δ-HfN | PBE | density of electronic states g(E) within roughly 0.2 eV on either side of the Fermi level: 0.312 states/eV per atom | mean magnitude of the group velocity on the Fermi surface: 10.64 10⁵ m/s
TiAl intermetallic (No. 129), (100) surface, 7.0 Å thin film | PBEsol | density of electronic states g(E) within roughly 0.2 eV on either side of the Fermi level: 0.836 states/eV per atom
NiAs-type SnCu (P63/mmc), (10-10) surface, 10.6 Å film | r2SCAN | density of electronic states g(E) within roughly 0.2 eV on either side of the Fermi level: 0.430 states/eV per atom
PtPb intermetallic, thin (10-10)-oriented layer, approximately 11 Å thick, with Bi on the outermost Pb sites | PBE (remark: doubtful: the k-mesh, or the interpolation on it, may be too coarse) | density of electronic states g(E) within roughly 0.2 eV on either side of the Fermi level: 0.513 states/eV per atom
CoAgSn2 intermetallic (No. 31), (100) surface, 3.9 Å thin film | PBEsol | density of electronic states g(E) within roughly 0.2 eV on either side of the Fermi level: 0.764 states/eV per atom
indium copper oxide InCu3O2 (No. 166), (0001) surface, 9.7 Å thin film | LDA | density of electronic states g(E) within roughly 0.2 eV on either side of the Fermi level: 0.056 states/eV per atom
(110) eta-AuSn4 surface (No. 68), 8.7 Å thin film | PBE (remark: doubtful) | density of electronic states g(E) within roughly 0.2 eV on either side of the Fermi level: 0.478 states/eV per atom
copper gallium telluride CuGaTe2 (No. 166), (11-20) surface, 8.1 Å thin film | PBEsol | density of electronic states g(E) within roughly 0.2 eV on either side of the Fermi level: 0.419 states/eV per atom